Simulation summary

According to r2SCAN, Ta₂Ni₂Rh (P4/mbm, No. 127) has a worst-axis resistivity scaling figure of merit ρ0 × λ of 33.7 ×10⁻¹⁶ Ω m². At the r2SCAN level, Y7GeS5 (Cmcm) shows a worst-axis resistivity scaling figure of merit ρ0 × λ of 39.5 ×10⁻¹⁶ Ω m². According to r2SCAN, BaSr₇Ca₅ (Imm2, No. 44) has a worst-axis resistivity scaling figure of merit ρ0 × λ of 103 ×10⁻¹⁶ Ω m² and a degree of transport spin polarisation of 8 %. At the r2SCAN level, Ba2AgGa3 (Fmmm) shows a worst-axis resistivity scaling figure of merit ρ0 × λ of 74.8 ×10⁻¹⁶ Ω m². According to r2SCAN, Sr2IrPtIn4 (Amm2) has a worst-axis resistivity scaling figure of merit ρ0 × λ of 30.9 ×10⁻¹⁶ Ω m². At the r2SCAN level, AcRh₃Sn₂ (P6/mmm, No. 191) shows a worst-axis resistivity scaling figure of merit ρ0 × λ of 43.1 ×10⁻¹⁶ Ω m². At the r2SCAN level, LaAgGa₅ (P4/mmm, No. 123) shows a worst-axis resistivity scaling figure of merit ρ0 × λ of 17.8 ×10⁻¹⁶ Ω m². At the r²SCAN+rVV10 level, Y6PtBi2 (P-62m) shows a worst-axis resistivity scaling figure of merit ρ0 × λ of 72.1 ×10⁻¹⁶ Ω m² and a degree of transport spin polarisation of 68 %.